HSE06 gives a Ga substitutional on Zr complexed with a N substitutional on O in monoclinic zirconia (charge +1, spin 1/2, on the O site with 3 Zr at a mean 2.09 Å, about C1 symmetry, nucleus: Zr with 7 O at 2.02 to 2.37 Å, 3.29 Å from the atom with the most spin) (remark: this charge is never the stable one; the isotropic part is numerically unsure by about 3 MHz; the isotropic part lacks core polarization) a principal ⁹¹Zr hyperfine value (smallest in size) of -6.50 MHz, a principal ⁹¹Zr hyperfine value (middle in size) of -6.93 MHz and a principal ⁹¹Zr hyperfine value (largest in size) of -12.7 MHz.